Pb3SnS4 (R-3m), +1.2% biaxial strain in the (0001) plane
functional: SevenNet-0 (machine-learned potential)
atomic volume: 26.8 Å^3/atom

MgCdF4 (I41md)
functional: DFT-r2SCAN
calculated density: 4.530 g/cc
average nearest-neighbour interatomic distance: 2.019 Å
a-axis lattice constant: 6.869 Å
lattice parameter c: 6.609 Å
average nearest-neighbor distance around Mg (CN = 6): 2.023 Å
average nearest-neighbor distance around Cd (CN = 6): 2.217 Å

In6N3PAs2 (#157), at 2 GPa
functional: DFT-r2SCAN
a-axis lattice constant: 6.655 Å
lattice parameter c: 6.454 Å
calculated density: 6.117 g/cc
average nearest-neighbour interatomic distance: 2.275 Å
min. N–1NN distance: 2.158 Å
largest N–ligand distance in the first coordination shell: 2.289 Å

Mg-Zn-Al compound MgZnAl (#216)
functional: PET-OMAD-S (machine-learned potential)
lowest optical-branch frequency at the BZ center (negative for an imaginary mode): 215.8 cm^-1